We ran r²SCAN on CePuMg2Hg4 (R-3m) and found that its calculated bandgap energy is 0.0 eV.
We ran r²SCAN+U+rVV10 on Cl6InRb2Ti (#14) and found that its calculated bandgap energy is 1.7 eV.
When Cu2K2PuTe4 (#12) is calculated with HSE06, the calculated bandgap energy is 0.0 eV.
When NaAgF3 (P21/c) is calculated with HSE06, the calculated bandgap energy is 2.6 eV.
When Cl6CuNiTl2 (#139) is calculated with HSE06, the calculated bandgap energy is 2.0 eV.
When BiPO4 (I41/amd) is calculated with r²SCAN, the calculated bandgap energy is 5.1 eV. As measured, BiPO4 (phase not stated) has a band gap of 4.2 eV (approximate value).
We ran HSE06 on Ba10MnRu4O20 (I4/mmm) and found that its calculated bandgap energy is 0.0 eV.
When Na5Li3Ti2S8 (C2/c) is calculated with HSE06, the calculated bandgap energy is 3.4 eV.
When Cl5K2NOs (#62) is calculated with r²SCAN, the calculated bandgap energy is 2.1 eV.
When MgO6TaTe (#163) is calculated with r²SCAN, the calculated bandgap energy is 0.0 eV.
When CdGa4P4S (#160) is calculated with GW (G0W0@r²SCAN), the calculated bandgap energy is 2.4 eV.
We ran r²SCAN on Ag2GeSiY2 (#187) and found that its calculated bandgap energy is 0.0 eV.